At the HSE06 level, magnesium sesquicarbide (C2/m) (uniaxial strain ε = +2.4% along [001]) shows a maximum first-shell C–neighbour separation r_max of 1.320 Å and a mean ε_trans of -0.806 %. According to PET-OMAD-S (machine-learned potential), ScInO3 (P63/mmc) has a K_0 of 159 GPa. According to PBEsol, W3HfTa (I4mm) has a C33 of 343.4 GPa, a C44 of 83.34 GPa, a Drude plasma energy ħω_p averaged over directions of 6.623 eV, a free-carrier plasma energy in the ab plane of 7.199 eV, an orientationally averaged ρλ figure of merit of 7.101 10⁻¹⁶ Ω m² and a ρ_0λ within the basal plane of 5.921 10⁻¹⁶ Ω m². According to PBEsol, Pd3Nb2 (Immm) (uniaxial strain ε = -3% along [010]) has a mean atomic volume of 15.4 Å³ per atom. According to r²SCAN, ordered MgSe0.5Te0.5 (R3m) (under biaxial strain of -1.2% in the (0001) plane) has a lattice parameter along the a axis of 4.326 Å, a unit-cell edge length c of 21.72 Å, a crystal density of 3.611 g/cm3, a ⟨d_NN⟩ of 2.622 Å, a shortest Te–X distance (X in the first shell) of 2.731 Å and a maximum first-shell Te–neighbour separation r_max of 2.787 Å. According to r²SCAN, Cu6MoNb (P4/mmm) has an E_f of 0.21 eV per atom. At the PBEsol level, PbSi2Ge (Cm) shows a shear modulus (VRH average) of 30.58 GPa, a VRH Young's modulus of 78.22 GPa, a maximum zone-centre vibrational frequency of the computational cell of 442.7 cm-1, a formation energy referenced to the C2/m phases of PbSi3 and PbGe3 of 9.058 meV/atom, a Poisson's ratio ν_H in the Hill approximation of 0.279 and a polycrystalline longitudinal sound velocity of 4.227 km/s. According to PBEsol, InAlPAs (Pmm2) (-3.6% biaxial strain in the (010) plane, other dimensions held) has an energy relative to the unstrained structure of 34.45 meV/atom and an average in-plane stress (tensile positive) of -6.831 GPa.